Simulation summary

When the decomposition of *(CH3)2NNH2 to *N(CH3)2 and *NH2 on (CH3)3CN-modified Mo(110) ((CH3)3CN coverage 2.9 nm⁻²) (slab area 1.75 × 10⁻¹⁴ cm² per cell) is calculated with rev-vdW-DF2, the breaking N–N bond length in the transition state is 1.82 Å, the magnitude of the TS imaginary frequency with the slab atoms held fixed is 510 1/cm, the q_Bader(ads) at the TS is -0.26 e and the zero-point energy contribution to the forward activation barrier is -0.07 eV.

When N2O* → NO* + N* on Ru(0001) precovered with 5.9 Cl/nm² (slab area 1.02 × 10⁻¹⁴ cm² per cell) is calculated with rev-vdW-DF2, the breaking N–N bond length in the transition state is 1.83 Å, the magnitude of the TS imaginary frequency with the slab atoms held fixed is 34 1/cm, the q_Bader(ads) at the TS is -0.72 e and the zero-point energy contribution to the forward activation barrier is -0.06 eV.